Computed values

- Ga3Au5Ca2 in #115: r2SCAN hyperbolic spectral bandwidth Δ(ħω) 0.00 eV, mean interband ε″ (800–2500 nm) 37
- Sr2Mg17 in R-3m: r2SCAN hyperbolic spectral bandwidth Δ(ħω) 0.00 eV, mean interband ε″ (800–2500 nm) 54
- SnZn3 in #2: r2SCAN hyperbolic spectral bandwidth Δ(ħω) 0.00 eV, mean interband ε″ (800–2500 nm) 76
- GaAu2Sb in #160: r2SCAN hyperbolic spectral bandwidth Δ(ħω) 0.00 eV, mean interband ε″ (800–2500 nm) 49
- CrCo4Ni in P4/mmm: r2SCAN hyperbolic spectral bandwidth Δ(ħω) 0.00 eV, mean interband ε″ (800–2500 nm) 62
- AgMg2La8 in #12: r2SCAN hyperbolic spectral bandwidth Δ(ħω) 0.00 eV, mean interband ε″ (800–2500 nm) 51
- Rh3Ta4 in #191: r2SCAN hyperbolic spectral bandwidth Δ(ħω) 0.00 eV, mean interband ε″ (800–2500 nm) 54
- Au5Ge2Sb2 in #12: r2SCAN hyperbolic spectral bandwidth Δ(ħω) 0.00 eV, mean interband ε″ (800–2500 nm) 44
- Sn2PaTl2S6 in #12: r2SCAN+rVV10 hyperbolic spectral bandwidth Δ(ħω) 0.50 eV, mean interband ε″ (800–2500 nm) 1.0
- AlPtPd in #62: r2SCAN hyperbolic spectral bandwidth Δ(ħω) 0.00 eV, mean interband ε″ (800–2500 nm) 36
- PtNiSc2 in #123: r2SCAN hyperbolic spectral bandwidth Δ(ħω) 0.00 eV, mean interband ε″ (800–2500 nm) 13
- AlIn2Ag in #160: r2SCAN hyperbolic spectral bandwidth Δ(ħω) 0.00 eV, mean interband ε″ (800–2500 nm) 66
- Sn3Pd4LaSr2 in #115: r2SCAN hyperbolic spectral bandwidth Δ(ħω) 0.00 eV, mean interband ε″ (800–2500 nm) 32
- Sn3InNi4Ca2 in #115: r2SCAN hyperbolic spectral bandwidth Δ(ħω) 0.00 eV, mean interband ε″ (800–2500 nm) 30
- LaPd2Ga2 in P4/nmm: r2SCAN hyperbolic spectral bandwidth Δ(ħω) 0.00 eV, mean interband ε″ (800–2500 nm) 43
- AlNiFe2 in #123: r2SCAN hyperbolic spectral bandwidth Δ(ħω) 0.00 eV, mean interband ε″ (800–2500 nm) 43
- LaPO in #63: r2SCAN hyperbolic spectral bandwidth Δ(ħω) 1.51 eV, mean interband ε″ (800–2500 nm) 11
- BaAg2Al2 in P4/nmm: r2SCAN hyperbolic spectral bandwidth Δ(ħω) 0.00 eV, mean interband ε″ (800–2500 nm) 36
- Ca8PtAg2 in C2/m: r2SCAN hyperbolic spectral bandwidth Δ(ħω) 0.00 eV, mean interband ε″ (800–2500 nm) 28
- AlThLiSi2 in #119: r2SCAN hyperbolic spectral bandwidth Δ(ħω) 0.00 eV, mean interband ε″ (800–2500 nm) 38
- PdW2Ta3 in #123: r2SCAN hyperbolic spectral bandwidth Δ(ħω) 0.00 eV, mean interband ε″ (800–2500 nm) 42
- Sn3In in #187: r2SCAN hyperbolic spectral bandwidth Δ(ħω) 0.00 eV, mean interband ε″ (800–2500 nm) 86
- Cu2YLa3 in #26: r2SCAN hyperbolic spectral bandwidth Δ(ħω) 0.00 eV, mean interband ε″ (800–2500 nm) 42
- AlTaSc in #129: r2SCAN hyperbolic spectral bandwidth Δ(ħω) 0.00 eV, mean interband ε″ (800–2500 nm) 35